Calculated properties

Calculations on AgLiAl2Se4 (No. 82) with r2SCAN yield a direction-averaged hole mass m_h (harmonic mean) of 1.442 m0 and a Γ-point frequency of the computational cell's topmost phonon branch of 367.8 cm-1.
With rVV10, we obtain for Zn3Ga3Te2SeI3 (No. 157) a direction-averaged hole mass m_h (harmonic mean) of 0.185 m0, an arithmetic mean of the Voigt and Reuss shear moduli of 12.36 GPa, a polycrystalline Young's modulus (Hill) of 31.60 GPa, a second-order elastic constant C11 of 55.36 GPa and a second-order elastic constant C12 of 15.88 GPa.
Calculations on Mg2HgZn3Te6 (P3m1) with PBEsol yield a direction-averaged hole mass m_h (harmonic mean) of 0.202 m0, an arithmetic mean of the Voigt and Reuss shear moduli of 16.32 GPa, a polycrystalline Young's modulus (Hill) of 43.46 GPa, a second-order elastic constant C11 of 65.84 GPa and a second-order elastic constant C12 of 32.70 GPa.
Calculations on ZnCdGeSe4 (I-4) with r2SCAN (remark: doubtful) yield a direction-averaged hole mass m_h (harmonic mean) of 0.796 m0.
With SCAN, we obtain for Li2Ga2S3Se (No. 5) a direction-averaged hole mass m_h (harmonic mean) of 0.603 m0.
With PBEsol, we obtain for ZnAlPSe (No. 160) a direction-averaged hole mass m_h (harmonic mean) of 0.295 m0, an arithmetic mean of the Voigt and Reuss shear moduli of 37.45 GPa, a polycrystalline Young's modulus (Hill) of 96.58 GPa, a second-order elastic constant C11 of 134.3 GPa and a second-order elastic constant C12 of 51.46 GPa.
Calculations on Pb2Sn2CdTe5 (P3m1) with PBEsol yield a direction-averaged hole mass m_h (harmonic mean) of 0.435 m0, an arithmetic mean of the Voigt and Reuss shear moduli of 17.13 GPa, a polycrystalline Young's modulus (Hill) of 44.85 GPa, a Poisson's ratio ν_H in the Hill approximation of 0.309 and a polycrystalline longitudinal sound velocity of 2.967 km s⁻¹.
Calculations on Cs2MgI4 (I4/mmm) with EV93 yield a direction-averaged hole mass m_h (harmonic mean) of 1.037 m0.